Zn2CdSSe2 [Cm, monoclinic]
functional: AM05
remark: doubtful: it includes the strain energy of another functional's geometry
ΔHf: -0.64 eV atom⁻¹

AuBa2O2Cl [R-3m, rhombohedral]
functional: DFT (r2SCAN)
ΔHf: -2.30 eV atom⁻¹